Simulation summary

orthorhombic TiSi2 [Fddd], Pt_{Si} defect, cell axes in order of increasing length a, b, c by RPBE + defect scattering theory (remark: not checked against measurements) → residual resistivity in the dilute limit (averaged over directions) 32.6 μΩ cm per at.%
hexagonal SiC [P63mc], primary knock-on silicon atom, 4H structure, 0 K, supercell of 192 atoms, struck atom 4-fold coordinated by C on one of the symmetry-distinct sites, initial velocity ≈3° from [10-10] and 17° from the line to a bonded atom, aimed 0.5 Å wide of the C atom 1.8 Å down the path by r²SCAN molecular dynamics → farthest excursion of the struck atom (after a recoil of 11.9 eV) 0.90 Å, farthest excursion of the struck atom (after a recoil of 17.2 eV) 1.27 Å, farthest excursion of the struck atom (after a recoil of 20.6 eV) 1.34 Å, farthest excursion of the struck atom (after a recoil of 22.6 eV) 1.45 Å, farthest excursion of the struck atom (after a recoil of 24.8 eV) 1.59 Å, farthest excursion of the struck atom (after a recoil of 27.1 eV) 1.76 Å
nitrogen at the Σ13 (510)[001] symmetric tilt boundary of face-centered cubic Cu, 1 solute atom per 0.98 nm² by r²SCAN (remark: not checked against measurements) → free-surface segregation energy from an interstitial site in bulk Cu (negative if bound) (solute at its most stable site on either fracture surface) -1.61 eV
clean Si0.25Ge0.75(001)-2×1, band of the symmetric Si-H stretch of SiH2 bonded to two Si (one mode per cell) at the reacting site after the step Si2H6(g) → Si2H5* + H* (at the two atoms of one dimer (bare Si and bare Si)), cell area 2.5 nm² by PBEsol (remark: the product may have lower forms) → harmonic wavenumber 2104 cm-1
Si_Hf substitutional defect in the Ti3AlC(001)/m-HfO2(001)/Ti3AlC(001) heterostructure, 2.9 Å from the electrode's outer plane at interface 1, at a site bonded to 6 O, 7.5×10¹³ per cm² by HSE06 (remark: one site in one model; run without spin) → number of Bader electrons that the electrode gains from the defect 0.10, Bader charge of the Si atom 3.29 e
otherwise H-covered Si(001)-2×1 with rebonded SB steps, reaction SiH2Cl2(g) → SiH2Cl* + Cl* (dissociative adsorption; SiH2Cl goes to the Ge atom and Cl to the Si atom) at two neighbouring rebonded atoms at a step's foot (bare Si and bare Ge), 4.73 nm² cell by HSE06-D3(BJ)//r²SCAN+rVV10 (remark: not checked against measurements) → adsorption energy before reaction (negative if bound) -0.62 eV, reaction energy (from the separated reactants to the product) -2.56 eV
amorphous InGaZnO4, O atom (bonded to 4 Zn; 3.27 Å from the defect) at an O vacancy (charge +2; the missing O was bonded to 2 In and 2 Zn; nearest metals Zn at 2.2 Å, In at 2.4 Å, In at 2.4 Å, Ga at 3.0 Å and Zn at 3.5 Å) by r²SCAN (remark: such values missed their lab check; a learned potential made the glass; includes a lasting rearrangement of the glass) → quadrupole coupling C_Q of ¹⁷O 2.82 MHz, field-gradient asymmetry η 0.64
bare Si(100) in the p(2×2) buckled-dimer reconstruction, C atom (bonded to O and Mo; C-O 1.14 Å, C-Mo 2.11 Å; one of 2 alike) of intact adsorbed Mo(CO)6, surface concentration Γ = 0.85 nm⁻² by r²SCAN ΔSCF on r²SCAN+rVV10 geometries (remark: not checked against measurements; at best metastable, as a reacted form is lower) → initial-state part of the C 1s shift (relative to C bonded to O and Mo in gaseous hexacarbonylmolybdenum) 0.55 eV
Si–Si bond cleavage in the silicon cluster model SiH3-SiH3 by HCl in water, direct reaction with 1 M pre-associated etchant without forming an adduct, 3 extra explicit solvent waters by DLPNO-CCSD(T)/CBS//B3LYP-D4 plus ωB97M-V/SMD solvation (remark: this method missed its lab check) → Gibbs energy of the reactant complex relative to the separated reactants (25 °C) 30.5 kJ/mol, Gibbs energy of the transition state relative to the separated reactants (Si-Cl forms, Si-Si breaks and H transfer, 25 °C) 137.7 kJ/mol
bare W(110), MoCl5 adsorbed on a full inhibitor layer of acetic acid (bound by AcOH → C2H3O2* + ½ H2; 7.4 per nm²), less one molecule per cell,, 1.48 nm² cell by rev-vdW-DF2//r²SCAN+rVV10 (remark: not checked against measurements; the adsorbed precursor is ionized, so this holds only at about one per cell) → molecular adsorption energy (negative if bound) -1.67 eV
Al2Y [Fd-3m], randomly placed Al vacancies, 5.9 per 100 lattice sites, or 9% of the Al sites by r²SCAN on PBEsol geometries → rough share of the projected density of states at the Fermi level (on Y) 85 %, rough share of the projected density of states at the Fermi level (on Al) 15 %
non-crystalline In–Ga–Zn oxide with [In]:[Ga]:[Zn] = 3:1:2, O atom (bonded to 2 In, 1 Ga and 1 Zn; to 2 In and 1 Ga without the defect; 4.00 Å from the defect) at interstitial H (charge -1; as H on metal; nearest metals In at 1.8 Å, In at 2.1 Å, Zn at 2.6 Å, Ga at 3.1 Å and In at 3.2 Å) by LAK on r²SCAN geometries (remark: such values missed their lab check; a learned potential made the glass; usually not the lowest form at this charge) → quadrupole coupling C_Q of ¹⁷O 4.17 MHz
AlMe2(OiPr) adsorbed on Ge(100)-(2×1), with one H on each dimer atom, coverage 0.78 per nm², reacted: its O on 1 Ge, its Al on 1 Ge, inserted into a surface bond, and in the surface 1 Ge-Ge bond opened by RPBE-D3//r²SCAN+rVV10 (remark: not checked against measurements; counts from the monomer, though the vapour can be largely dimers; other products may be lower) → reactive adsorption energy from the gas (negative if exothermic) -0.54 eV
Mo((CH3)3CN) adsorbed on Mo/N-terminated β-Mo2N(001) by rev-vdW-DF2 (remark: the program warned about an electronic state) → net Bader charge on the adsorbate -0.35 e, work function change on adsorption (one adsorbate per 1.08 nm²) -0.60 eV, highest harmonic wavenumber of the adsorbate 3015 cm-1
amorphous WO3 with an OH density of 4.1 nm⁻², as a model of native W oxide, reaction Hf(NMe2)4 → HfC8H24N4(H2)* (in which the surface's O-H bond parts, with what it took from the surface in brackets; Hf(NMe2)4 = tetrakis(dimethylamido)hafnium), 1.46 nm² supercell by r²SCAN+rVV10 (remark: one patch of a glass that a learned potential made) → length of the new N-H bond in the product (shorter of two) 1.02 Å, length of the new N-H bond in the product (longer of two) 1.03 Å
gaseous Ru(chd)(CO)⁻, doublet, anion of: carbonyl(1,3-cyclohexadiene)ruthenium by ωB97X-D3(BJ) → shortest Ru-C distance (center to ligand) 1.832 Å, longest Ru-C distance (center to ligand) 2.172 Å, C-Ru-chd angle 132 degrees